First-principles data

DFT (r2SCAN) predicts that cubic Ba$_{7}$Ta$_{8}$O$_{24}$ [Pm$\bar{3}$m] has a density of 8.61 g/cm³, an energy above competing phases of 26 meV/atom, a cohesive energy of 6.93 eV/atom and a states at Fermi level of 0.22 per eV per atom.